- Zn4AlGa3P4O4 in P1: r2SCAN0 (remark: doubtful: it includes the strain energy of another functional's geometry) energy of mixing from ZnGaPO and ZnAlPO in the Pca21 structure 0.291 meV/atom